DFT results

Co4Sn in R-3m
functional: r²SCAN
N(E) within ~0.2 eV of E_F: 0.910 states/eV per atom
spin polarization near the Fermi level: -68.21 %
single-crystal elastic constant C11: 147.8 GPa
single-crystal elastic constant C12: 153.9 GPa
single-crystal elastic constant C13: 98.63 GPa
single-crystal elastic constant C33: 235.2 GPa

pyrite-type platinum pernitride, +1.5% [001] uniaxial strain
functional: LAK
remark: doubtful
effective mass of electrons: 0.58 m_e

UNi2P2O10 in P-1
functional: HSE06
magnetic moment per atom: 0.00 μ_B/atom

Nb4Au in Fmmm, -1.2% uniaxial strain along [001]
functional: r²SCAN
N(E) within ~0.2 eV of E_F: 0.896 states/eV per atom
energy difference ΔE with respect to the unstrained lattice: 1.024 meV per atom
uniaxial normal stress (compression negative): -1.610 GPa

C26H10F4S4 in P21/c, at 1 GPa
functional: LDA
remark: doubtful
directionally averaged hole effective mass (harmonic mean): 4.394 m_e

TiCo4Ir3 in I4/mmm, at 9 GPa
functional: PBEsol
remark: doubtful: it relaxed to a cell whose proportions differ from the given one's by over 8%
N(E) within ~0.2 eV of E_F: 1.713 states/eV per atom
spin polarization near the Fermi level: -40.57 %
maximum local spin moment: 1.226 μB

ScMnH5 in C2/c
functional: HSE06
remark: doubtful
E_f: 0.00 eV per atom

SnSiC2 in R3m
functional: SCAN
N(E) within ~0.2 eV of E_F: 0.063 states/eV per atom